According to r2SCANh, Sr₂TiGeO₆ (space group Fm-3m, #225) has a net spin moment of 0.0 μB per atom.
According to r2SCAN, Ta₂MoH₂ (space group Imm2, #44) has a maximum phonon frequency ω_max at the Gamma point (no NAC) of 1512 1/cm, a min. optical phonon freq. of 120 1/cm and a ν(H) for oscillation in unison with its own images of 1305 1/cm.
According to r2SCAN, mercury tungstate (HgWO₄) (space group P2/c, #13) has a volumetric mass density of 9.47 g/cc, an energy relative to competing phases of 24 meV per atom and a cohesive energy (E_coh) of 4.98 eV per atom. In experiments on HgWO4 (monoclinic, C2/c), the density is 9.212 g/cm³.
At the r2SCAN level, K₂PoF₆ (space group P-31m, #162) shows a net spin moment of 0.0 μB per atom.
At the r2SCAN level, SrWO₂N (space group Pmma, #51) shows a formation energy of -2.2 eV per atom.
According to r2SCAN, silver iodide (AgI) (space group F-43m, #216) has a formation energy of -0.3 eV per atom. Experimentally, AgI (F-43m) has a formation enthalpy of -14.91 kcal/mol, or -0.3233 eV/atom (zinc blende (γ)).
According to r2SCAN, CaBe₃Zn (space group I4mm, #107) has a volumetric mass density of 3.00 g/cc, an energy relative to competing phases of 307 meV per atom, a cohesive energy (E_coh) of 2.85 eV per atom and a N(E_F) of 0.44 per eV per atom.
At the r2SCAN level, Zr3Ir2PtGa3 (space group P-62m) shows a V/N of 17 Å3/atom.